HSE06 predicts that CaGe2S5 (Cmce) has a calculated band gap of 3.10 eV. r²SCAN predicts that Zn24S23 (Pm) (non-spin-polarized) has a calculated band gap of 2.49 eV. HSE06 predicts that Se9S2 (C2) has a calculated band gap of 2.54 eV. r²SCAN gives Ni5BeGa2B2 (P4/mbm) a calculated band gap of 0.00 eV. r²SCAN predicts that ScMoGaGe3 (C2) has a calculated band gap of 0.00 eV. GW (G0W0@r2SCAN) gives Cs3TaS4 (Pnma) a calculated band gap of 4.88 eV. r²SCAN predicts that SrYMgTaO6 (Pc) has a calculated band gap of 4.90 eV. GW (G0W0@r2SCAN) gives Si2O3Cl2 (R-3) (start: r²SCAN) a calculated band gap of 9.52 eV. DD-r2SCANH gives silicon carbide (P3m1) a calculated band gap of 2.08 eV. Measurements on SiC (4H, P63mc) find a band gap of 3.28 eV (300 K). r²SCAN predicts that Y3TaPd12 (P4/mmm) has a calculated band gap of 0.00 eV. r²SCAN gives Sr5Y2Pd17 (Cmm2) a calculated band gap of 0.00 eV. HSEsol gives Al2HfO5 (Cmcm) a calculated band gap of 6.82 eV. HSE06 gives Ac2BeO4 (P21/c) a calculated band gap of 5.61 eV. HSE06 gives As2Se3 (C2/m) a calculated band gap of 1.05 eV. Measurements on As2Se3 (amorphous) find an optical gap of 1.76 eV (Tauc plot). r²SCAN predicts that TlMg3Te24O52 (R3) (non-spin-polarized) has a calculated band gap of 1.58 eV. HSE06 predicts that Sc4Sn3O12 (P-1) has a calculated band gap of 4.51 eV. r²SCAN gives CsScTe2 (I-42d) a calculated band gap of 2.34 eV. HSE06+D3 predicts that TlBi3In7SbS18 (Pm) has a calculated band gap of 2.28 eV. HSE06 predicts that ThAgAsO (Cmme) has a calculated band gap of 0.77 eV. HSE06 predicts that titanium dioxide (C2/m) has a calculated band gap of 3.76 eV. When TiO2 (TiO2(B)) is measured, the band gap is 3.0 eV (n-type). HSE06 gives Cs2CuSbSe4 (Fddd) a calculated band gap of 1.75 eV. HSE06 gives YBi3O9 (P-31m) a calculated band gap of 1.57 eV. HSE06 predicts that GdY7Si8O28 (P2) has a calculated band gap of 6.55 eV. HSE06 gives double perovskite calcium magnesium tungstate a calculated band gap of 4.94 eV.